Computed values

## titanite-type CaGe₂O₅ in C2/c, monoclinic, Mg at the Ge position (6-fold site), site fraction 1/8
DD-RSH-CAM results
calculated HOMO-LUMO gap: 5.228 eV
net spin magnetisation per cell: 2 μB
largest atomic spin magnetic moment: 0.829 μB